First-principles data

Crystal & Space group & System & Functional & Result \\
\hline
CdHe$_{2}$SnF$_{6}$ & Fm$\bar{3}$m & - & DFT (PBEsol) & lowest Γ-point phonon frequency excluding acoustic modes (imaginary reported as negative) -28.46 cm-1; average ε$_{∞}$ 2.154; long-wavelength refractive index n$_{∞}$ averaged over polarisation directions 1.468; birefringence n$_{∥}$ − n$_{⊥}$ relative to the optic axis 0.000 \\
Mg$_{2}$PN$_{3}$ & Cmc2$_{1}$ & +2% (100) biaxial strain & r2SCAN meta-GGA & lowest Γ-point phonon frequency excluding acoustic modes (imaginary reported as negative) 229.7 cm-1; average ε$_{∞}$ 4.004; long-wavelength refractive index n$_{∞}$ averaged over polarisation directions 2.001 \\
K$_{2}$ZnSnBi$_{2}$ & P3m1 & - & PET-MAD-S 1.6 (machine-learned potential) & lowest Γ-point phonon frequency excluding acoustic modes (imaginary reported as negative) 22.02 cm-1 \\
CsSrScI$_{6}$ & P312 & - & r2SCAN meta-GGA & lowest Γ-point phonon frequency excluding acoustic modes (imaginary reported as negative) 11.45 cm-1; average ε$_{∞}$ 3.088; long-wavelength refractive index n$_{∞}$ averaged over polarisation directions 1.757; birefringence n$_{∥}$ − n$_{⊥}$ relative to the optic axis -0.110 \\